Calculated properties

The zinc–fluorine complex (Zn_Si–F_i) in diamond cubic silicon [Fd-3m] (charge +1, C1 symmetry, local vibrational mode: the only one, mainly a stretch of Si-F) was studied in r2SCAN meta-GGA (remark: a nearby empty level may soften the modes too much), where its isotope shift of the harmonic wavenumber (³⁰Si in place of ²⁸Si at a Si 1.64 Å from the defect's F) equals -9.0 cm-1.
Within r2SCAN-D4/SMD//B3LYP-D4, Si-N bond scission by aqueous HF in Si(NHSiH3)2(NH2)-NH2 (a model cluster for Si3N4) (associative pathway, 3 additional explicit waters, etchant concentration 1 mol/L) (remark: this method missed its lab check; the change with temperature is unreliable; ωB97M-V's Si-N barriers are far below those from measured etch rates) is found to have a log10 of the Eyring rate per bond in s⁻¹ (80 °C, 1 mol/L of etchant) of 9.5.
Within rev-vdW-DF2, SiH2Br2 adsorbed on Si-terminated C54-TiSi2(111) (remark: some starts fell apart, so it may be short-lived) is found to have a shortest bond from adsorbate Si to surface Ti of 2.65 Å, a shortest bond from adsorbate Si to surface Si of 2.75 Å, a shortest bond from adsorbate H to surface Si of 1.75 Å, a shortest bond from adsorbate H to surface Ti of 1.82 Å, a longest Br-Si bond length within the adsorbate of 2.31 Å and a longest Si-H bond length within the adsorbate of 1.90 Å.
The reaction Al* + 3 F* + SiBr4(g) → AlF2Br(g) + SiFBr3(g) at the added Al atom (originally bonded to 5 F) on AlF3/α-AlF3(01-12) with one AlF3 unit added (1.92 nm² surface cell) was studied in r2SCAN+rVV10 (remark: this method missed its lab check on which materials etch), where its overall reaction energy per atom removed equals 3.18 eV.